Cu2ZnSiSe4 (I-4); r²SCAN; vibrational free energy F_vib at T = 50 K: 31 meV per atom; vibrational free energy F_vib at T = 100 K: 27 meV per atom; vibrational free energy F_vib at T = 200 K: 7 meV per atom; vibrational free energy F_vib at T = 298 K: -25 meV per atom; vibrational free energy F_vib at T = 600 K: -162 meV per atom; vibrational free energy F_vib at T = 1000 K: -404 meV per atom
Zn2MgCuSe4 (I-42m, #121); r²SCAN; vibrational free energy F_vib at T = 50 K: 28 meV per atom; vibrational free energy F_vib at T = 100 K: 23 meV per atom; vibrational free energy F_vib at T = 200 K: 2 meV per atom; vibrational free energy F_vib at T = 298 K: -31 meV per atom; vibrational free energy F_vib at T = 600 K: -174 meV per atom; vibrational free energy F_vib at T = 1000 K: -423 meV per atom
NiCaF6 (R-3, #148); r2SCAN+U; vibrational free energy F_vib at T = 50 K: 59 meV per atom; vibrational free energy F_vib at T = 100 K: 56 meV per atom; vibrational free energy F_vib at T = 200 K: 44 meV per atom; vibrational free energy F_vib at T = 298 K: 24 meV per atom; vibrational free energy F_vib at T = 600 K: -75 meV per atom; vibrational free energy F_vib at T = 1000 K: -262 meV per atom
SnV3 (Pm-3n, #223); r²SCAN; vibrational free energy F_vib at T = 50 K: 36 meV per atom; vibrational free energy F_vib at T = 100 K: 34 meV per atom; vibrational free energy F_vib at T = 200 K: 20 meV per atom; vibrational free energy F_vib at T = 298 K: -5 meV per atom; vibrational free energy F_vib at T = 600 K: -124 meV per atom; vibrational free energy F_vib at T = 1000 K: -340 meV per atom
ZnMgLa2S5 (Cmc2_1, #36); r²SCAN; vibrational free energy F_vib at T = 50 K: 35 meV per atom; vibrational free energy F_vib at T = 100 K: 32 meV per atom; vibrational free energy F_vib at T = 200 K: 15 meV per atom; vibrational free energy F_vib at T = 298 K: -12 meV per atom; vibrational free energy F_vib at T = 600 K: -137 meV per atom; vibrational free energy F_vib at T = 1000 K: -362 meV per atom
Gd3B2O6F3 (C2/c, #15); r²SCAN; vibrational free energy F_vib at T = 50 K: 79 meV per atom; vibrational free energy F_vib at T = 100 K: 78 meV per atom; vibrational free energy F_vib at T = 200 K: 68 meV per atom; vibrational free energy F_vib at T = 298 K: 52 meV per atom; vibrational free energy F_vib at T = 600 K: -33 meV per atom; vibrational free energy F_vib at T = 1000 K: -199 meV per atom
GaGeMoO6 (P4_2nm, #102); r2SCAN+U; vibrational free energy F_vib at T = 50 K: 77 meV per atom; vibrational free energy F_vib at T = 100 K: 76 meV per atom; vibrational free energy F_vib at T = 200 K: 70 meV per atom; vibrational free energy F_vib at T = 298 K: 58 meV per atom; vibrational free energy F_vib at T = 600 K: -14 meV per atom; vibrational free energy F_vib at T = 1000 K: -164 meV per atom
In2Te2S (Imm2, #44); r2SCAN+rVV10; vibrational free energy F_vib at T = 50 K: 22 meV per atom; vibrational free energy F_vib at T = 100 K: 15 meV per atom; vibrational free energy F_vib at T = 200 K: -14 meV per atom; vibrational free energy F_vib at T = 298 K: -53 meV per atom; vibrational free energy F_vib at T = 600 K: -218 meV per atom; vibrational free energy F_vib at T = 1000 K: -497 meV per atom
RuO2 (Pa-3); r²SCAN; vibrational free energy F_vib at T = 50 K: 79 meV per atom; vibrational free energy F_vib at T = 100 K: 78 meV per atom; vibrational free energy F_vib at T = 200 K: 74 meV per atom; vibrational free energy F_vib at T = 298 K: 63 meV per atom; vibrational free energy F_vib at T = 600 K: -4 meV per atom; vibrational free energy F_vib at T = 1000 K: -147 meV per atom
MnCrP2O8 (P2_1/m, #11); r2SCAN+U; vibrational free energy F_vib at T = 50 K: 94 meV per atom; vibrational free energy F_vib at T = 100 K: 93 meV per atom; vibrational free energy F_vib at T = 200 K: 88 meV per atom; vibrational free energy F_vib at T = 298 K: 76 meV per atom; vibrational free energy F_vib at T = 600 K: 10 meV per atom; vibrational free energy F_vib at T = 1000 K: -129 meV per atom
C4H3KN2O4 (C2/c, #15); r2SCAN+rVV10; vibrational free energy F_vib at T = 50 K: 158 meV per atom; vibrational free energy F_vib at T = 100 K: 156 meV per atom; vibrational free energy F_vib at T = 200 K: 148 meV per atom; vibrational free energy F_vib at T = 298 K: 135 meV per atom; vibrational free energy F_vib at T = 600 K: 70 meV per atom; vibrational free energy F_vib at T = 1000 K: -58 meV per atom
Zr9S2 (I4_1/amd, #141); r²SCAN; vibrational free energy F_vib at T = 50 K: 31 meV per atom; vibrational free energy F_vib at T = 100 K: 28 meV per atom; vibrational free energy F_vib at T = 200 K: 10 meV per atom; vibrational free energy F_vib at T = 298 K: -20 meV per atom; vibrational free energy F_vib at T = 600 K: -152 meV per atom; vibrational free energy F_vib at T = 1000 K: -386 meV per atom
MgNa4Si2Se6 (C2, #5); r²SCAN; vibrational free energy F_vib at T = 50 K: 32 meV per atom; vibrational free energy F_vib at T = 100 K: 27 meV per atom; vibrational free energy F_vib at T = 200 K: 7 meV per atom; vibrational free energy F_vib at T = 298 K: -24 meV per atom; vibrational free energy F_vib at T = 600 K: -162 meV per atom; vibrational free energy F_vib at T = 1000 K: -404 meV per atom
SnZnMgO4 (Imma, #74); r²SCAN; vibrational free energy F_vib at T = 50 K: 68 meV per atom; vibrational free energy F_vib at T = 100 K: 67 meV per atom; vibrational free energy F_vib at T = 200 K: 60 meV per atom; vibrational free energy F_vib at T = 298 K: 46 meV per atom; vibrational free energy F_vib at T = 600 K: -34 meV per atom; vibrational free energy F_vib at T = 1000 K: -196 meV per atom
HoSeF (Pnma, #62); r²SCAN; vibrational free energy F_vib at T = 50 K: 33 meV per atom; vibrational free energy F_vib at T = 100 K: 29 meV per atom; vibrational free energy F_vib at T = 200 K: 9 meV per atom; vibrational free energy F_vib at T = 298 K: -21 meV per atom; vibrational free energy F_vib at T = 600 K: -156 meV per atom; vibrational free energy F_vib at T = 1000 K: -393 meV per atom
monoclinic As2Se3 (P21/c); r2SCAN+rVV10; vibrational free energy F_vib at T = 50 K: 26 meV per atom; vibrational free energy F_vib at T = 100 K: 20 meV per atom; vibrational free energy F_vib at T = 200 K: -4 meV per atom; vibrational free energy F_vib at T = 298 K: -40 meV per atom; vibrational free energy F_vib at T = 600 K: -191 meV per atom; vibrational free energy F_vib at T = 1000 K: -452 meV per atom
HgCu2GeTe2Se2 (C2, #5); r2SCAN+rVV10; vibrational free energy F_vib at T = 50 K: 22 meV per atom; vibrational free energy F_vib at T = 100 K: 16 meV per atom; vibrational free energy F_vib at T = 200 K: -11 meV per atom; vibrational free energy F_vib at T = 298 K: -49 meV per atom; vibrational free energy F_vib at T = 600 K: -210 meV per atom; vibrational free energy F_vib at T = 1000 K: -483 meV per atom
PdNi2F6 (P-31m, #162); r2SCAN+U; vibrational free energy F_vib at T = 50 K: 51 meV per atom; vibrational free energy F_vib at T = 100 K: 50 meV per atom; vibrational free energy F_vib at T = 200 K: 39 meV per atom; vibrational free energy F_vib at T = 298 K: 19 meV per atom; vibrational free energy F_vib at T = 600 K: -80 meV per atom; vibrational free energy F_vib at T = 1000 K: -269 meV per atom
GaPdLiF6 (P-31c, #163); r²SCAN; vibrational free energy F_vib at T = 50 K: 55 meV per atom; vibrational free energy F_vib at T = 100 K: 53 meV per atom; vibrational free energy F_vib at T = 200 K: 43 meV per atom; vibrational free energy F_vib at T = 298 K: 24 meV per atom; vibrational free energy F_vib at T = 600 K: -71 meV per atom; vibrational free energy F_vib at T = 1000 K: -255 meV per atom
MgI2O6 (P2_1, #4); r²SCAN; vibrational free energy F_vib at T = 50 K: 66 meV per atom; vibrational free energy F_vib at T = 100 K: 64 meV per atom; vibrational free energy F_vib at T = 200 K: 53 meV per atom; vibrational free energy F_vib at T = 298 K: 34 meV per atom; vibrational free energy F_vib at T = 600 K: -61 meV per atom; vibrational free energy F_vib at T = 1000 K: -241 meV per atom
AgLa3SiS7 (P6_3, #173); r²SCAN; vibrational free energy F_vib at T = 50 K: 38 meV per atom; vibrational free energy F_vib at T = 100 K: 34 meV per atom; vibrational free energy F_vib at T = 200 K: 17 meV per atom; vibrational free energy F_vib at T = 298 K: -11 meV per atom; vibrational free energy F_vib at T = 600 K: -136 meV per atom; vibrational free energy F_vib at T = 1000 K: -361 meV per atom
BaY2PdO5 (P4/mbm); r²SCAN; vibrational free energy F_vib at T = 50 K: 53 meV per atom; vibrational free energy F_vib at T = 100 K: 51 meV per atom; vibrational free energy F_vib at T = 200 K: 39 meV per atom; vibrational free energy F_vib at T = 298 K: 18 meV per atom; vibrational free energy F_vib at T = 600 K: -85 meV per atom; vibrational free energy F_vib at T = 1000 K: -278 meV per atom
ZnMg3O4 (P4/mmm, #123); r²SCAN; vibrational free energy F_vib at T = 50 K: 68 meV per atom; vibrational free energy F_vib at T = 100 K: 68 meV per atom; vibrational free energy F_vib at T = 200 K: 62 meV per atom; vibrational free energy F_vib at T = 298 K: 49 meV per atom; vibrational free energy F_vib at T = 600 K: -26 meV per atom; vibrational free energy F_vib at T = 1000 K: -181 meV per atom
Cs2Cu3TiF12 (P21/c); r²SCAN; vibrational free energy F_vib at T = 50 K: 45 meV per atom; vibrational free energy F_vib at T = 100 K: 41 meV per atom; vibrational free energy F_vib at T = 200 K: 24 meV per atom; vibrational free energy F_vib at T = 298 K: -3 meV per atom; vibrational free energy F_vib at T = 600 K: -124 meV per atom; vibrational free energy F_vib at T = 1000 K: -342 meV per atom
CrYTeO6 (P-31c, #163); r2SCAN+U; vibrational free energy F_vib at T = 50 K: 74 meV per atom; vibrational free energy F_vib at T = 100 K: 73 meV per atom; vibrational free energy F_vib at T = 200 K: 66 meV per atom; vibrational free energy F_vib at T = 298 K: 52 meV per atom; vibrational free energy F_vib at T = 600 K: -24 meV per atom; vibrational free energy F_vib at T = 1000 K: -180 meV per atom
V3ZnO8 (Iba2, #45); r2SCAN+U; vibrational free energy F_vib at T = 50 K: 75 meV per atom; vibrational free energy F_vib at T = 100 K: 74 meV per atom; vibrational free energy F_vib at T = 200 K: 65 meV per atom; vibrational free energy F_vib at T = 298 K: 50 meV per atom; vibrational free energy F_vib at T = 600 K: -32 meV per atom; vibrational free energy F_vib at T = 1000 K: -194 meV per atom
VNbBaO6 (P3, #143); r²SCAN; vibrational free energy F_vib at T = 50 K: 67 meV per atom; vibrational free energy F_vib at T = 100 K: 65 meV per atom; vibrational free energy F_vib at T = 200 K: 54 meV per atom; vibrational free energy F_vib at T = 298 K: 35 meV per atom; vibrational free energy F_vib at T = 600 K: -58 meV per atom; vibrational free energy F_vib at T = 1000 K: -236 meV per atom
Sr3N2 (R-3, #148); r²SCAN; vibrational free energy F_vib at T = 50 K: 36 meV per atom; vibrational free energy F_vib at T = 100 K: 33 meV per atom; vibrational free energy F_vib at T = 200 K: 16 meV per atom; vibrational free energy F_vib at T = 298 K: -12 meV per atom; vibrational free energy F_vib at T = 600 K: -138 meV per atom; vibrational free energy F_vib at T = 1000 K: -364 meV per atom
InYSe3 (P3m1, #156); r2SCAN+rVV10; vibrational free energy F_vib at T = 50 K: 24 meV per atom; vibrational free energy F_vib at T = 100 K: 19 meV per atom; vibrational free energy F_vib at T = 200 K: -5 meV per atom; vibrational free energy F_vib at T = 298 K: -41 meV per atom; vibrational free energy F_vib at T = 600 K: -193 meV per atom; vibrational free energy F_vib at T = 1000 K: -455 meV per atom
Bi2PdRuZr2 (I-42d, #122); r²SCAN; vibrational free energy F_vib at T = 50 K: 26 meV per atom; vibrational free energy F_vib at T = 100 K: 21 meV per atom; vibrational free energy F_vib at T = 200 K: 0.0 meV per atom; vibrational free energy F_vib at T = 298 K: -33 meV per atom; vibrational free energy F_vib at T = 600 K: -178 meV per atom; vibrational free energy F_vib at T = 1000 K: -429 meV per atom
ZnGeSe2 (P3m1); r2SCAN+rVV10; vibrational free energy F_vib at T = 50 K: 24 meV per atom; vibrational free energy F_vib at T = 100 K: 19 meV per atom; vibrational free energy F_vib at T = 200 K: -5 meV per atom; vibrational free energy F_vib at T = 298 K: -40 meV per atom; vibrational free energy F_vib at T = 600 K: -192 meV per atom; vibrational free energy F_vib at T = 1000 K: -452 meV per atom
CaLaFeTiO6 (Pc); r2SCAN+U; vibrational free energy F_vib at T = 50 K: 61 meV per atom; vibrational free energy F_vib at T = 100 K: 59 meV per atom; vibrational free energy F_vib at T = 200 K: 50 meV per atom; vibrational free energy F_vib at T = 298 K: 33 meV per atom; vibrational free energy F_vib at T = 600 K: -56 meV per atom; vibrational free energy F_vib at T = 1000 K: -231 meV per atom